DFT results

Calculations on an In atom (with a share of the trapped electrons; neighbours O at 2.04, 2.07, 2.09 and 2.12 Å; nearest metal In at 3.14 Å; 5.09 Å from the defect) at interstitial H (charge -1; as a hydroxyl; nearest metals In at 2.5 Å, In at 2.7 Å, In at 2.9 Å, In at 2.9 Å and In at 3.1 Å) in amorphous In2O3 with LAK ΔSCF on r2SCAN geometries (remark: not checked against measurements; a learned potential made the glass; the structure isn't a minimum in HSE06; it may ionize in a larger cell; metals trap two of the electrons, and in HSE06 such forms are almost never as stable as charge +1; without the cell's charged background, about 0.2 eV higher per unit of positive charge) yield an In 3d core-level shift (CLS) from the mean In binding energy in the pristine film of -0.58 eV. With LAK ΔSCF on r2SCAN geometries, we obtain for an In atom (with a share of the trapped electrons; neighbours O at 2.10, 2.19, 2.34 and 2.63 Å; nearest metal Zn at 2.86 Å; 2.0 Å from the defect) at an O vacancy with one H 3.1 Å away (charge -1; as H on metal; the missing O was bonded to 1 In, 2 Ga and 1 Zn; the metals nearest to the vacant site are Zn at 1.6 Å, In at 2.0 Å, Ga at 2.3 Å, In at 3.2 Å and Ga at 3.4 Å) in low-density a-InGaZnO4 model with ρ = 5.24 g·cm⁻³ (remark: not checked against measurements; a learned potential made the glass; it may ionize in a larger cell; metals trap two of the electrons, and in HSE06 such forms are almost never as stable as charge +1; without the cell's charged background, about 0.2 eV higher per unit of positive charge) an In 3d core-level shift (CLS) from the mean In binding energy in the pristine film of -0.89 eV. With LAK ΔSCF on r2SCAN geometries, we obtain for an In atom (neighbours O at 2.07, 2.11, 2.12, 2.12 and 2.17 Å; nearest metal In at 3.17 Å; 1.98 Å from the defect) at an O vacancy (charge +2; the missing O was bonded to 4 In; nearest metals In at 2.0 Å, In at 2.5 Å, In at 2.9 Å, In at 3.0 Å and Zn at 3.2 Å) in amorphous oxide of In and Zn in the atomic ratio 5:1 (remark: not checked against measurements; a learned potential made the glass; includes a lasting rearrangement of the glass; without the cell's charged background, about 0.2 eV higher per unit of positive charge) an In 3d core-level shift (CLS) from the mean In binding energy in the pristine film of 0.06 eV. With r2SCAN ΔSCF, we obtain for an In atom (neighbours O at 2.01, 2.18, 2.19, 2.31 and 2.34 Å; H at 1.86 Å; nearest metal In at 3.12 Å; 1.86 Å from the defect) at an O vacancy holding one H (charge +1; as H on metal; the missing O was bonded to 3 In and 1 Ga; nearest metals In at 2.0 Å, In at 2.1 Å, Ga at 2.1 Å, In at 2.7 Å and Ga at 3.7 Å) in amorphous oxide of In and Ga in the atomic ratio 3:1 (remark: not checked against measurements; a learned potential made the glass; without the cell's charged background, about 0.2 eV higher per unit of positive charge) an In 3d core-level shift (CLS) from the mean In binding energy in the pristine film of -0.05 eV. Calculations on an In atom (with a share of the trapped electrons; neighbours O at 2.11, 2.22 and 2.25 Å; nearest metal In at 2.92 Å; 2.64 Å from the defect) at interstitial H (charge -1; as a hydroxyl; nearest metals Ga at 2.3 Å, Ga at 2.5 Å, In at 2.6 Å, In at 3.1 Å and In at 3.2 Å) in a-InGaZnO (In:Ga:Zn = 3:2:1) with HSE06 ΔSCF on r2SCAN geometries (remark: not checked against measurements; a learned potential made the glass; metals trap two of the electrons, and in HSE06 such forms are almost never as stable as charge +1; includes a lasting rearrangement of the glass; without the cell's charged background, about 0.2 eV higher per unit of positive charge) yield an In 3d core-level shift (CLS) from the mean In binding energy in the pristine film of -0.27 eV. With r2SCAN ΔSCF, we obtain for the metal atom (of those within 4 Å) whose 1s level changes most at an O vacancy (charge +2) in amorphous In-Ga-Zn oxide (In:Ga:Zn = 2:1:3) (remark: not checked against measurements; a learned potential made the glass; without the cell's charged background, about 0.2 eV higher per unit of positive charge; some sites include a lasting rearrangement of the glass) an In 3d BE shift vs. the defect-free film's In mean (average of 13 In sites) of 0.35 eV, a min. ΔBE(In 3d) (13 In sites, vs. mean In BE of the defect-free film) of -0.10 eV, a highest In 3d core-level shift among 13 In sites, relative to the mean In 3d binding energy of the defect-free film of 1.20 eV, an avg. ΔBE(In 3d) (3 sites bonded to 4 O, vs. mean In BE of the defect-free film) of 0.32 eV, an avg. ΔBE(In 3d) (8 sites bonded to 5 O, vs. mean In BE of the defect-free film) of 0.22 eV and a Zn 2p BE shift vs. the defect-free film's Zn mean (average of 17 Zn sites) of 0.39 eV. Calculations on an In atom (with a share of the trapped electrons; neighbours O at 2.19, 2.20, 2.21 and 2.21 Å; nearest metal Zn at 2.62 Å; 3.95 Å from the defect) at interstitial H (charge -1; as a hydroxyl; nearest metals Zn at 2.5 Å, In at 2.6 Å, In at 2.6 Å, Zn at 2.7 Å and In at 2.9 Å) in amorphous oxide of In and Zn in the atomic ratio 2:1 with LAK ΔSCF on r2SCAN geometries (remark: not checked against measurements; a learned potential made the glass; it may ionize in a larger cell; metals trap two of the electrons, and in HSE06 such forms are almost never as stable as charge +1; includes a lasting rearrangement of the glass; without the cell's charged background, about 0.2 eV higher per unit of positive charge) yield an In 3d core-level shift (CLS) from the mean In binding energy in the pristine film of -0.51 eV. With LAK ΔSCF on r2SCAN geometries, we obtain for an In atom (with a share of the trapped electrons; neighbours O at 2.14, 2.15, 2.19 and 2.23 Å; nearest metal In at 2.87 Å; 2.23 Å from the defect) at an O vacancy (charge 0; the missing O was bonded to 3 In and 1 Zn; nearest metals In at 1.9 Å, In at 2.2 Å, Zn at 2.5 Å, In at 2.6 Å and Ga at 3.2 Å) in a-InGaZnO (In:Ga:Zn = 4:1:1) (remark: not checked against measurements; a learned potential made the glass) an In 3d core-level shift (CLS) from the mean In binding energy in the pristine film of -0.44 eV. Calculations on an In atom (neighbours O at 2.15, 2.24, 2.25, 2.26 and 2.33 Å; H at 1.77 Å; nearest metal Ga at 3.29 Å; 1.77 Å from the defect) at interstitial H (charge -1; as H on metal; nearest metals In at 1.8 Å, Ga at 2.3 Å, Ga at 2.5 Å, In at 3.0 Å and In at 3.1 Å) in amorphous oxide of In and Ga in the atomic ratio 1:2 with LAK ΔSCF on r2SCAN geometries (remark: not checked against measurements; a learned potential made the glass; usually not the lowest form at this charge; without the cell's charged background, about 0.2 eV higher per unit of positive charge) yield an In 3d core-level shift (CLS) from the mean In binding energy in the pristine film of -0.18 eV. Calculations on the nearest metal to an H on metal at an O vacancy holding two H (charge 0) in amorphous In-Ga-Zn oxide (In:Ga:Zn = 2:1:1) with r2SCAN ΔSCF (remark: not checked against measurements; a learned potential made the glass; some sites include a lasting rearrangement of the glass) yield a highest In 3d core-level shift among 8 In sites, relative to the mean In 3d binding energy of the defect-free film of 0.64 eV, an In 3d ΔBE spread (1σ over the 8 selected sites that are In) of 0.22 eV, an In 3d XPS binding energy shift from the indium average of the defect-free film, mean of the 5 sites coordinated to 4 O and 1 H of 0.28 eV and an In 3d XPS binding energy shift from the indium average of the defect-free film, mean of the 3 sites coordinated to 5 O and 1 H of 0.08 eV. With HSE06 ΔSCF on r2SCAN geometries, we obtain for an In atom (neighbours O at 2.14, 2.16, 2.19, 2.26, 2.32 and 2.37 Å; nearest metal Zn at 3.03 Å; 2.49 Å from the defect) at interstitial H (charge +1; as a hydroxyl; nearest metals Zn at 2.3 Å, In at 2.5 Å, In at 2.5 Å, In at 2.7 Å and In at 2.8 Å) in amorphous oxide of In and Zn in the atomic ratio 1:3 (remark: not checked against measurements; a learned potential made the glass; without the cell's charged background, about 0.2 eV higher per unit of positive charge) an In 3d core-level shift (CLS) from the mean In binding energy in the pristine film of 0.39 eV. With LAK ΔSCF on r2SCAN geometries, we obtain for an In atom (with a share of the trapped electrons; neighbours O at 2.08, 2.16, 2.16 and 2.51 Å; nearest metal Ga at 2.71 Å; 1.9 Å from the defect) at an O vacancy (charge 0; the missing O was bonded to 2 In and 2 Ga; nearest metals In at 1.9 Å, Ga at 1.9 Å, Ga at 2.4 Å, In at 2.4 Å and In at 3.6 Å) in a-InGaZnO (In:Ga:Zn = 2:3:1) (remark: not checked against measurements; a learned potential made the glass) an In 3d core-level shift (CLS) from the mean In binding energy in the pristine film of -0.64 eV. Calculations on an In atom (with a share of the trapped electrons; neighbours O at 2.09, 2.15, 2.22 and 2.27 Å; nearest metal Zn at 2.61 Å; 2.78 Å from the defect) at interstitial H (charge -1; as a hydroxyl; nearest metals Zn at 2.3 Å, Zn at 2.5 Å, Zn at 2.5 Å, Zn at 2.5 Å and In at 2.8 Å) in amorphous oxide of In and Zn in the atomic ratio 1:5 with HSE06 ΔSCF on r2SCAN geometries (remark: not checked against measurements; a learned potential made the glass; it may ionize in a larger cell; metals trap two of the electrons, and in HSE06 such forms are almost never as stable as charge +1; includes a lasting rearrangement of the glass; without the cell's charged background, about 0.2 eV higher per unit of positive charge) yield an In 3d core-level shift (CLS) from the mean In binding energy in the pristine film of -0.88 eV. Calculations on an In atom (bonded to 5 O at 2.09 to 2.25 Å; 2.4 Å from the defect's centre; 0.5 Å into the amorphous In3GaZn2O8 from the interface) at an O vacancy with added 2 H (charge +4; 2.1 Å into the amorphous In3GaZn2O8 from the interface) in a stack of all-amorphous HfO2-on-In3GaZn2O8 stack with PBEsol ΔSCF on HSE06 geometries (remark: atoms' shifts narrowly missed their lab check; one small model of the interface; includes a wider rearrangement of the stack; the passivant doesn't stay bonded at the defect; a final state kept from drawing electrons into an empty level) yield a ΔBE(In 3d) vs. the interior mean of defect-free amorphous In3GaZn2O8 of 1.25 eV, an initial-state term of the In 3d XPS chemical shift, measured from the mean peak position within the amorphous In3GaZn2O8 layer of the model without the defect of 1.29 eV and a final-state term in ΔEB(In 3d), taking the interior mean of the defect-free amorphous In3GaZn2O8 as zero of -0.04 eV. Calculations on an added In atom (bonded to 5 O at 2.02 to 2.22 Å; 0.6 Å into the amorphous HfO2 from the interface) at In on Hf's site (charge +1; 0.6 Å into the amorphous HfO2 from the interface) in a stack of all-amorphous HfO2-on-InGaZn4O7 stack with r2SCAN ΔSCF on HSE06 geometries (remark: atoms' shifts narrowly missed their lab check; one small model of the interface; includes a wider rearrangement of the stack; includes this model's interface dipole) yield a ΔBE(In 3d) vs. the interior mean of defect-free amorphous InGaZn4O7 of -0.21 eV. Calculations on an In atom (with a share of the trapped electrons; neighbours O at 2.15, 2.23, 2.29 and 2.31 Å; nearest metal Zn at 2.72 Å; 1.51 Å from the defect) at an O vacancy (charge 0; the missing O was bonded to 2 In and 2 Zn; nearest metals In at 1.5 Å, Zn at 1.8 Å, Zn at 2.2 Å, Ga at 3.0 Å and In at 3.1 Å) in amorphous In-Ga-Zn oxide (In:Ga:Zn = 1:1:4) with LAK ΔSCF on r2SCAN geometries (remark: not checked against measurements; a learned potential made the glass) yield an In 3d core-level shift (CLS) from the mean In binding energy in the pristine film of -0.63 eV.